{"formula": "anatase TiO₂(101) without adsorbates", "case": "reaction Zr(NMe2)4 → Zr(NMe2)3* + NMe2* (dissociative adsorption), 1.16 nm² cell", "xc": "rev-vdW-DF2//r²SCAN+rVV10", "remark": "r2SCAN+rVV10 missed its lab check on barriers; a higher saddle may lie on the way; crowded by its periodic images; the saddle covers only a later part of the step; the saddle covers only part of the step", "reverse barrier [eV]": 0.03}